Simulation summary

RhSbS3 (space group Pnma, No. 62), native Rh interstitial (Rh_i), growth conditions most conducive to defect formation / r²SCAN with HSE06 band edges (remark: further charges may be stable) / E_f(q = +3, EF = E_VBM): 0.33 eV / E_f(q = +2, EF = E_VBM): 0.75 eV / E_f(q = +1, EF = E_VBM): 1.40 eV / E_f(q = 0, EF = E_VBM): 1.93 eV / E_f(q = -1, EF = E_VBM): 2.61 eV
Th7Rh3 (space group P63mc) / r2SCAN / DOS at the Fermi level (SOC included): 1.06 per eV per atom
SrYPd4In2 (10-10) (space group P-6m2, No. 187), terminated by SrPd2 over YPd2 / r2SCAN / work function Φ: 3.20 eV
chalcopyrite zinc silicon arsenide / r2SCAN / E_f: -0.28 eV per atom [observed: formation enthalpy = -92.9 kJ/mol]
Co3ZnGa2 (space group P4/mmm), (001) surface, ending in Co over Ga and, on the other side, ending in Zn over Co / r2SCAN / γ_avg: 1.91 J m⁻² / average tensile surface stress (τ11 + τ22)/2: 3.1 N/m
Nb3Si2 (110) (space group P4/mbm, No. 127), terminated by half a plane of Si over Nb / r2SCAN / work function Φ: 4.37 eV
Ca2Ge7O16 (201) (space group P-4b2, No. 117), terminated by O over GeO, O, O and GeO, from the bulk band edges / r2SCAN / electron affinity χ: 3.64 eV
La3Y13O24 (001) (space group C2, No. 5), terminated by YO2 over Y2O, YO2 and O, from the bulk band edges / r2SCAN / ionisation energy: 5.13 eV
La2SiO4Se (space group Pbcm), (010) surface, ending in La over 2 O, from the bulk band edges / HSE06 / electron affinity χ: 0.62 eV
SrZr(PO4)2 (space group P-1), interstitial Zr / HSE06 / (4+/3+) transition level above the valence band: 3.08 eV / (4+/3+) transition level below the conduction band: 3.02 eV / (3+/2+) triple donor level above the valence band: 3.92 eV / (3+/2+) triple donor level below the conduction band: 2.18 eV / (2+/+) double donor level above the valence band: 4.23 eV / (2+/+) double donor level below the conduction band: 1.87 eV
defect chalcopyrite zinc aluminum selenide / r²SCAN with HSE06 band edges / p-type pinning energy E_pin(p) − E_VBM: 0.90 eV / n-type Fermi-level limit below the conduction band edge: 0.43 eV
Sr11In3Al4 (space group Fm-3m, No. 225), neutral Al vacancy (V_Al), Al-rich / r2SCAN / defect formation energy without geometry optimisation: 1.43 eV / ΔM_tot: 1.3 μ_B
Ba6PN (space group C2/m, No. 12) / r²SCAN+rVV10 / single-layer thickness (outermost atoms, center to center): 3.95 angstrom / centre-to-centre layer separation in the crystal: 6.88 angstrom / min. interlayer contact length: 4.56 angstrom
monoclinic zirconium dioxide, Y-Ga pair (Y_Zr–Ga_Zr) / PBE0 (remark: the host may rearrange around Ga_Zr–Y_Zr(0)) / (0/2−) transition level above the valence band: 1.83 eV
Mg2Rh3Te (10-10) (space group P-3m1, No. 164), terminated by half a plane of RhTe over MgRh / r2SCAN / work function Φ: 4.43 eV
InSiTe3 (space group C2/m, No. 12), N substituting for Te (N_Te), Wyckoff site 8j, x = 0.24, y = 0.17, z = 0.74, optimal growth conditions for forming the defect / r²SCAN+rVV10 with HSE06 band edges / E_form (EF at midgap): 3.44 eV